Sc4In5Ga2 (P2/m) / r2SCAN / electrons per atom (filled shells, Ga 4s) 1.1 / band centre from the Fermi level (filled shells, Ga 4s) -6.76 eV / electrons per atom (filled shells, Ga 4p) 2.4 / band centre from the Fermi level (filled shells, Ga 4p) -3.03 eV
C4H6Ag2F6O7S2 (P-1) / r²SCAN+rVV10 / electrons per atom (filled shells, O 2p) 4.8 / band centre from the valence band top (filled shells, O 2p) -4.23 eV / electrons per atom (filled shells, S 3p) 1.4 / band centre from the valence band top (filled shells, S 3p) -7.09 eV / electrons per atom (filled shells, F 2p) 5.1 / band centre from the valence band top (filled shells, F 2p) -6.45 eV
FeMo2Te4 (P1) / r²SCAN+rVV10 / electrons per atom (filled shells, Fe 3d) 6.8 / band centre from the Fermi level (filled shells, Fe 3d) -2.75 eV / electrons per atom (filled shells, Mo 4d) 5.3 / band centre from the Fermi level (filled shells, Mo 4d) -2.59 eV / electrons per atom (filled shells, Te 5s) 1.8 / band centre from the Fermi level (filled shells, Te 5s) -11.53 eV
BaZn2SnGe (I4mm) / r2SCAN / electrons per atom (filled shells, Sn 5p) 3.8 / band centre from the Fermi level (filled shells, Sn 5p) -2.75 eV / electrons per atom (filled shells, Ge 4s) 1.7 / band centre from the Fermi level (filled shells, Ge 4s) -8.69 eV / electrons per atom (filled shells, Ge 4p) 3.8 / band centre from the Fermi level (filled shells, Ge 4p) -2.86 eV
BaMgInGa2 (I-4m2) / r2SCAN / electrons per atom (filled shells, Ba 5p) 6.0 / band centre from the Fermi level (filled shells, Ba 5p) -13.64 eV / electrons per atom (filled shells, In 5s) 1.1 / band centre from the Fermi level (filled shells, In 5s) -5.88 eV / electrons per atom (filled shells, In 5p) 2.4 / band centre from the Fermi level (filled shells, In 5p) -2.98 eV
AcNiIrO6 (P312) / r²SCAN+U / electrons per atom (filled shells, Ir 5d) 6.0 / band centre from the valence band top (filled shells, Ir 5d) -4.95 eV / electrons per atom (filled shells, O 2p) 4.8 / band centre from the valence band top (filled shells, O 2p) -3.16 eV
Rh2NiGa (Fm-3m) / r2SCAN / electrons per atom (filled shells, Rh 4d) 8.4 / band centre from the Fermi level (filled shells, Rh 4d) -2.91 eV / electrons per atom (filled shells, Ni 3d) 8.6 / band centre from the Fermi level (filled shells, Ni 3d) -2.41 eV / electrons per atom (filled shells, Ga 4s) 1.2 / band centre from the Fermi level (filled shells, Ga 4s) -7.50 eV
ScTi2Al (Cmcm) / r2SCAN / electrons per atom (filled shells, Sc 3d) 1.8 / band centre from the Fermi level (filled shells, Sc 3d) -1.13 eV / electrons per atom (filled shells, Ti 3d) 2.9 / band centre from the Fermi level (filled shells, Ti 3d) -1.13 eV / electrons per atom (filled shells, Al 3p) 2.6 / band centre from the Fermi level (filled shells, Al 3p) -1.95 eV
Ca2Mg3Al (R-3m) / r2SCAN / electrons per atom (filled shells, Al 3p) 3.5 / band centre from the Fermi level (filled shells, Al 3p) -1.93 eV
Ca2AuGe3 (Fmmm) / r2SCAN / electrons per atom (filled shells, Au 5d) 9.7 / band centre from the Fermi level (filled shells, Au 5d) -5.53 eV / electrons per atom (filled shells, Ge 4s) 1.4 / band centre from the Fermi level (filled shells, Ge 4s) -9.30 eV / electrons per atom (filled shells, Ge 4p) 3.4 / band centre from the Fermi level (filled shells, Ge 4p) -3.31 eV
TiTa2Ru5B2 (P4/mbm) / r2SCAN / electrons per atom (filled shells, Ti 3d) 2.8 / band centre from the Fermi level (filled shells, Ti 3d) -2.51 eV / electrons per atom (filled shells, Ta 5d) 3.7 / band centre from the Fermi level (filled shells, Ta 5d) -2.99 eV / electrons per atom (filled shells, Ru 4d) 7.3 / band centre from the Fermi level (filled shells, Ru 4d) -3.11 eV
PdZrF6 (R-3) / r2SCAN / electrons per atom (filled shells, Pd 4d) 8.2 / band centre from the valence band top (filled shells, Pd 4d) -1.25 eV / electrons per atom (filled shells, Zr 4d) 1.5 / band centre from the valence band top (filled shells, Zr 4d) -4.43 eV / electrons per atom (filled shells, F 2p) 5.6 / band centre from the valence band top (filled shells, F 2p) -3.47 eV
YBi2 (Pnma) / r²SCAN+rVV10 / electrons per atom (filled shells, Y 4d) 2.1 / electrons per atom (filled shells, Bi 6s) 1.7 / band centre from the Fermi level (filled shells, Bi 6s) -10.72 eV / electrons per atom (filled shells, Bi 6p) 3.4 / band centre from the Fermi level (filled shells, Bi 6p) -2.39 eV
Fr2AgScF6 (Fm-3m) / r2SCAN / electrons per atom (filled shells, Ag 4d) 10 / band centre from the valence band top (filled shells, Ag 4d) -0.59 eV / electrons per atom (filled shells, Sc 3d) 1.0 / band centre from the valence band top (filled shells, Sc 3d) -3.74 eV / electrons per atom (filled shells, F 2p) 5.7 / band centre from the valence band top (filled shells, F 2p) -2.98 eV
Na2HfSnSe4 (P2/m) / r²SCAN+rVV10 / electrons per atom (filled shells, Hf 5d) 2.6 / electrons per atom (filled shells, Sn 5s) 1.9 / band centre from the Fermi level (filled shells, Sn 5s) -5.94 eV / electrons per atom (filled shells, Sn 5p) 1.7 / electrons per atom (filled shells, Se 4p) 4.8 / band centre from the Fermi level (filled shells, Se 4p) -3.57 eV
Y3AgZn (Cmcm) / r2SCAN / electrons per atom (filled shells, Y 4d) 2.2 / band centre from the Fermi level (filled shells, Y 4d) -1.46 eV / electrons per atom (filled shells, Ag 4d) 9.7 / band centre from the Fermi level (filled shells, Ag 4d) -5.25 eV / electrons per atom (filled shells, Zn 3d) 9.9 / band centre from the Fermi level (filled shells, Zn 3d) -7.19 eV
CeAuSiH (P-3m1) / r2SCAN / electrons per atom (filled shells, Ce 5d) 2.3 / band centre from the Fermi level (filled shells, Ce 5d) -2.89 eV / electrons per atom (filled shells, Ce 4f) 1.2 / band centre from the Fermi level (filled shells, Ce 4f) -0.34 eV / electrons per atom (filled shells, Au 5d) 9.5 / band centre from the Fermi level (filled shells, Au 5d) -5.50 eV
ThTiSi3 (P6_3/mmc) / r2SCAN / electrons per atom (filled shells, Si 3p) 2.8 / band centre from the Fermi level (filled shells, Si 3p) -3.40 eV
Mg2ZrPd8 (C2/m) / r2SCAN / electrons per atom (filled shells, Zr 4d) 2.7 / band centre from the Fermi level (filled shells, Zr 4d) -3.22 eV / electrons per atom (filled shells, Pd 4d) 9.4 / band centre from the Fermi level (filled shells, Pd 4d) -2.89 eV
LaRhSbO6 (P312) / r2SCAN / electrons per atom (filled shells, Sb 5s) 0.7 / band centre from the valence band top (filled shells, Sb 5s) -8.44 eV / electrons per atom (filled shells, Sb 5p) 1.0 / band centre from the valence band top (filled shells, Sb 5p) -5.45 eV / electrons per atom (filled shells, O 2p) 4.9 / band centre from the valence band top (filled shells, O 2p) -3.40 eV
Ra2YOsO6 (Fm-3m) / r2SCAN / electrons per atom (filled shells, Y 4d) 1.4 / band centre from the valence band top (filled shells, Y 4d) -4.05 eV / electrons per atom (filled shells, Os 5d) 5.3 / band centre from the valence band top (filled shells, Os 5d) -4.40 eV / electrons per atom (filled shells, O 2p) 5.1 / band centre from the valence band top (filled shells, O 2p) -3.39 eV
RbLi2Be2H7 (Pnma) / r2SCAN / electrons per atom (filled shells, Rb 4p) 6.0 / band centre from the valence band top (filled shells, Rb 4p) -9.34 eV / electrons per atom (filled shells, H 1s) 1.2 / band centre from the valence band top (filled shells, H 1s) -1.84 eV
NdRhSn (P-62m) / r2SCAN / electrons per atom (filled shells, Nd 5d) 2.2 / band centre from the Fermi level (filled shells, Nd 5d) -2.26 eV / electrons per atom (filled shells, Rh 4d) 8.4 / band centre from the Fermi level (filled shells, Rh 4d) -2.23 eV / electrons per atom (filled shells, Sn 5s) 1.3 / band centre from the Fermi level (filled shells, Sn 5s) -7.63 eV
Pt8Zn2Ga (C2/m) / r2SCAN / electrons per atom (filled shells, Pt 5d) 9.1 / band centre from the Fermi level (filled shells, Pt 5d) -3.39 eV / electrons per atom (filled shells, Zn 3d) 10 / band centre from the Fermi level (filled shells, Zn 3d) -7.36 eV / electrons per atom (filled shells, Ga 4s) 1.2 / band centre from the Fermi level (filled shells, Ga 4s) -7.68 eV
Fr3GeS3 (C2/m) / r²SCAN+rVV10 / electrons per atom (filled shells, Ge 4s) 1.3 / band centre from the valence band top (filled shells, Ge 4s) -9.06 eV / electrons per atom (filled shells, Ge 4p) 2.3 / electrons per atom (filled shells, S 3p) 5.0 / band centre from the valence band top (filled shells, S 3p) -1.53 eV
MgZr4C2Bi (P-6m2) / r2SCAN / electrons per atom (filled shells, Bi 6p) 3.4 / band centre from the Fermi level (filled shells, Bi 6p) -3.66 eV
MgRhGa (P-6m2) / r2SCAN / electrons per atom (filled shells, Rh 4d) 8.6 / band centre from the Fermi level (filled shells, Rh 4d) -2.37 eV / electrons per atom (filled shells, Ga 4s) 1.3 / band centre from the Fermi level (filled shells, Ga 4s) -6.74 eV / electrons per atom (filled shells, Ga 4p) 2.5 / band centre from the Fermi level (filled shells, Ga 4p) -3.37 eV
HfAuGe2 (P4/nmm) / r2SCAN / electrons per atom (filled shells, Hf 5d) 3.2 / band centre from the Fermi level (filled shells, Hf 5d) -2.74 eV / electrons per atom (filled shells, Au 5d) 9.6 / band centre from the Fermi level (filled shells, Au 5d) -5.05 eV / electrons per atom (filled shells, Ge 4s) 1.4 / band centre from the Fermi level (filled shells, Ge 4s) -8.64 eV
InSn4 (Immm) / r2SCAN / electrons per atom (filled shells, In 5s) 1.4 / band centre from the Fermi level (filled shells, In 5s) -4.45 eV / electrons per atom (filled shells, In 5p) 1.7 / band centre from the Fermi level (filled shells, In 5p) -4.06 eV / electrons per atom (filled shells, Sn 5s) 1.7 / band centre from the Fermi level (filled shells, Sn 5s) -6.49 eV
LaSc2Zn3 (P4/mmm) / r2SCAN / electrons per atom (filled shells, La 5d) 2.8 / band centre from the Fermi level (filled shells, La 5d) -1.59 eV / electrons per atom (filled shells, La 4f) 0.2 / band centre from the Fermi level (filled shells, La 4f) -0.93 eV / electrons per atom (filled shells, Sc 3d) 2.1 / band centre from the Fermi level (filled shells, Sc 3d) -1.50 eV
La4In2S (C2/m) / r2SCAN / electrons per atom (filled shells, La 5d) 2.0 / band centre from the Fermi level (filled shells, La 5d) -1.62 eV / electrons per atom (filled shells, La 4f) 0.1 / band centre from the Fermi level (filled shells, La 4f) -1.46 eV / electrons per atom (filled shells, In 5s) 1.2 / band centre from the Fermi level (filled shells, In 5s) -5.17 eV
Sr2NiRh4Sn3 (P-4m2) / r2SCAN / electrons per atom (filled shells, Sn 5p) 2.8 / band centre from the Fermi level (filled shells, Sn 5p) -3.02 eV